When the (11-20) facet of aluminum monoxycarbide (space group R3m, rhombohedral) (t_film = 9.7 Å) is calculated with DFT (PBE) (remark: doubtful: the gap is so narrow that the bands may be crossed or inverted), the theoretical band gap is 0.12 eV.
Experiment gives Co (Fm-3m) a mean surface energy of 1.95 J/m² (solid-vapour, near melting point). When the (001) surface of Co (space group Fm-3m) (15.6 Å film) is calculated with SevenNet-l3i5 (machine-learned potential), the specific surface energy is 2.05 J m⁻².
When neutral Vac_Al in ordered Ga0.5Al0.5Sb (space group C2/m, monoclinic) (32-atom cell, chemical potentials of the pure elements) is calculated with DFT (PBE) (remark: doubtful), the defect formation energy is 0.43 eV.
Measurements on MgO (Fm-3m) find an ionisation energy of 6.7 eV (MIES). We ran DFT (PBEsol) on the (110) surface of MgO (space group Fm-3m) (6.0 Å film) and found that its ionization energy is 4.74 eV.
We ran DFT (PBEsol) on the (11-20) facet of TiCuAl3 (space group P3m1, trigonal) (t_film = 8.3 Å) and found that its specific surface energy is 1.41 J m⁻².
When neutral Vac_In in YAg4In (space group F-43m, cubic) (calculated in a cell of 24 atoms) is calculated with DFT-LDA, the mean outward displacement of first-shell atoms from the defect site is -0.031 Å and the maximum host-atom displacement Δr_max is 0.160 Å.
When Ta2PdS6 (space group C2/m) is calculated with PET-MAD-S 1.6 (machine-learned potential) (remark: doubtful: it includes the strain energy of another functional's geometry), the formation energy from the elements is -1.00 eV atom⁻¹.
When ordered LiBr0.25Cl0.75 (space group Pm-3m, cubic) is calculated with DFT (PBE), the V/N is 18.3 Å³ per atom.
We ran DFT (PBE) on the (0001) surface of EuCd2As2 (space group P-3m1) (7.3 Å film) (remark: doubtful) and found that its near-Fermi-level density of states (DOS, window half-width ≈ 0.2 eV) is 0.398 states/eV per atom and its spin polarisation of the electronic states near the Fermi level is 90.88 %.
When Sb_Si in YRu2Si2 (space group I4/mmm, tetragonal) (substitution level 1/10) is calculated with rev-vdW-DF2, the near-Fermi-level density of states (DOS, window half-width ≈ 0.4 eV) is 0.485 states/eV per atom.
We ran r2SCAN meta-GGA on the (001) facet of rock-salt tin telluride (space group Fm-3m, cubic) (t_film = 15.7 Å) and found that its specific surface energy is 0.21 J m⁻².
When P substituting for O (site 2 of 5) in La5YO9 (space group R3) (1 in 18) is calculated with DFT (PBE), the M_tot per cell is 1 μ_B and the largest local magnetic moment (spin contribution) is 0.289 μ_B.
When Fe_Co in CoNiTi2O6 (space group R3, rhombohedral) (substitution level 1/4) is calculated with DFT (PBE), the energy of substitution is -0.58 eV.
We ran r²SCAN+D3(BJ) on Nb substituting for Mo (next to 3 S and 3 Se) in Mo2SSe3 (space group P-3m1) (1 in 12) and found that its a is 3.285 Å, its cell parameter along the c axis is 25.55 Å, its mean dopant–neighbour distance over the 6 closest atoms is 2.506 Å and its relative change in volume per atom is 0.560 %.
We ran r2SCAN meta-GGA on Hf2MoWO10 (space group Cm) and found that its formation energy from the elements is -2.74 eV atom⁻¹.
When a 2D form of WVS4 (space group Pmmn, orthorhombic) (1-layer slab) is calculated with rev-vdW-DF2, the cleaving energy is 0.42 J m⁻².
We ran PBEsol+D3 on the (11-20) facet of bismuth antimonide (space group R3m, rhombohedral) (t_film = 13.3 Å) and found that its conduction band minimum below the vacuum level is 4.32 eV.
When a sheet of TaWS4 (space group Cm) (1 layer) is calculated with PET-OMat-S (machine-learned potential) (remark: doubtful: it includes the strain energy of another functional's geometry), the formation energy from the elements is -0.94 eV atom⁻¹.
When Sn substituting for Al (next to 3 As and 1 P) in Al3PAs2 (space group P3m1) (8.33% Sn) is calculated with DFT (PBEsol), the theoretical largest eigenvalue gap in the neighborhood of the Fermi level is 1.040 eV and the theoretical gap between the highest occupied and lowest unoccupied levels is 0.000 eV.
We ran DFT (PBE) on In5PAs2Sb2 (space group R3m) (remark: without LO-TO splitting) and found that its highest Γ-point phonon frequency is 286 cm⁻¹.
When a 2D form of NbWS2Se2 (space group Cm, monoclinic) (2L) is calculated with optB86b-vdW, the near-Fermi-level density of states (DOS, window half-width ≈ 0.2 eV) is 0.533 states/eV per atom.
We ran DFT (PBE) on As_N in rock-salt zirconium nitride (substitution level 1/16) (remark: doubtful: it includes the strain energy of another functional's geometry) and found that its energy of substitution is 4.57 eV.
When GaAlAsSb (space group R3m) is calculated with PBE+D3(BJ), the me* is 0.08 m0.
We ran rev-vdW-DF2 on KTl2Li3I3Br3 (space group Cm, monoclinic) (remark: doubtful) and found that its me* is 0.53 m0.